AlB2-type BaGa2 / r2SCAN meta-GGA / magnetic moment 0.00 μ_B/atom
LaLuSc2O6 (Pmc21) / r2SCAN meta-GGA / magnetic moment 0.00 μ_B/atom
MgAs2P2 (P41212, #92) / r2SCAN+rVV10 / magnetic moment 0.00 μ_B/atom
MgHfN2 (I41/amd, #141) / HSE06 hybrid DFT / magnetic moment 0.00 μ_B/atom